Calculated properties

formula & symmetry & case & method & remark & density of states within about 0.2 eV of the Fermi level [states/eV per atom] & spin polarisation near the Fermi level [%] & largest spin moment on one atom [μB] & energy relative to the unstrained cell [meV/atom] & mean in-plane stress, positive in tension [GPa] \\
\hline
Sr2RuAlO6 & Fm-3m & +1% biaxial strain in the (001) plane & PBEsol & not the ground state & 0.297 & 12.33 & 1.227 & 2.145 & 3.180 \\